Crystal	Space group	System	Theory	Remark	Result
GaVO₃	Cmcm, orthorhombic	at 600 K	r2SCAN+U	-	median speed (heat carriers along the worst direction) 3.1 km/s; median lifetime (heat carriers along the worst direction) 3.7 ps
alpha-strontium metasilicate	C2/c, monoclinic	at 600 K	r²SCAN	-	lattice thermal conductivity 1.7 W/(m K); isotopically pure lattice thermal conductivity 1.7 W/(m K); lattice thermal conductivity in 100 nm grains 1.5 W/(m K); lattice thermal diffusivity 0.69 mm²/s; isochoric heat capacity 2.46 MJ/(m³ K); heat capacity weighted anharmonic linewidth percent of frequency 4.9
Sb₂SiTe₄	R3̄m, rhombohedral	-	r2SCAN+rVV10	-	states at Fermi level with spin-orbit coupling 0.003 per eV per atom
K₂SnAs₂S₆	P3̄, trigonal	-	r2SCAN+rVV10	without LO-TO splitting	highest zone-center phonon frequency 402 cm⁻¹